KSrHgSb (space group F-43m) | r2SCAN+rVV10 | density 5.76 g/cm³ | energy above competing phases 9 meV/atom | cohesive energy 2.37 eV/atom
Cu$_{3}$Mn$_{4}$Ni$_{3}$Si$_{2}$ (space group #38) | DFT (r2SCAN) | formation energy -0.33 eV/atom
Na3RhH4 (space group Immm) | DFT (r2SCAN) | formation energy -0.32 eV/atom
(C$_{2}$H$_{6}$O)(Cl$_{2}$) (space group #13) | r2SCAN+D4 | theoretical band gap 2.52 eV
NbRb$_{3}$S$_{2}$Se$_{2}$ (space group #42) | r2SCAN+rVV10 | volume 33.6 Å³/atom
AlF$_{6}$Gd (space group #225) | DFT (PBE) | largest atomic moment 6.80 μB | magnetisation 0.61 T | lead of parallel spins over the best other order 0.0 meV per magnetic atom
BiClPo (space group #156) | DFT (r2SCAN) | electronic permittivity by r2SCAN 10.08
GaOF (space group P41212) | DFT (r2SCAN) | magnetic moment 0.00 μB/atom
O$_{8}$Pt$_{3}$Zn$_{2}$ (space group #166) | DFT (PBE) | volume 12.1 Å³/atom
CeMo2O7 (space group I4/mmm) | r2SCAN+U | magnetic moment 0.00 μB/atom
Yb2InTaO6 (space group R3) | r2SCAN+U | volume 12.9 Å³/atom
AlAsO4 (space group P2/c) | DFT (PBE) | formation energy -1.88 eV/atom [measured: AlAsO4 (P3121): formation enthalpy = -1431.1 kJ/mol (298.15 K)]
FeH$_{3}$K (space group #123) | DFT (r2SCAN) | volume 11.1 Å³/atom
RbCr2F6 (space group P4122) | r2SCAN+U (remark: the magnetic order is undecided) | magnetic moment 0.78 μB/atom
Fe$_{2}$W Laves phase | DFT (r2SCAN) | bulk modulus 229 GPa
Ba$_{2}$ClP$_{7}$ (space group #11) | r2SCAN+rVV10 | bulk modulus 34 GPa
K$_{2}$O$_{3}$SW (space group #12) | DFT (r2SCAN) | formation energy -2.08 eV/atom
CsMn$_{2}$O$_{3}$ (space group #20) | r2SCAN+U | formation energy -1.71 eV/atom
AuPU (space group #194) | DFT (PBE) | density 12.68 g/cm³ | energy above competing phases 334 meV/atom | cohesive energy 4.60 eV/atom | states at Fermi level 1.47 per eV per atom
Ni$_{3}$Sb$_{4}$U$_{3}$ (space group #220) | r2SCAN+rVV10 | magnetic moment 0.00 μB/atom
LiLa2FeO6 (space group R-3) | DFT (r2SCAN) | energy to give off O2 3.33 eV per molecule | mass that the first step gives off as O2 3.7 %
F$_{6}$IOV (space group #2) | r2SCAN+D4 | formation energy -2.23 eV/atom
MnAsO$_{4}$·H$_{2}$O (space group #15) | DFT (PBEsol) | formation energy -1.33 eV/atom
CeRh₂Ge₂ (space group I4/mmm, tetragonal) | DFT (r2SCAN) | volume 18.2 Å³/atom